When RuIn2 (P4/mmm, no. 123) is calculated with r2SCAN meta-GGA, the atomic volume is 21 Å³ per atom.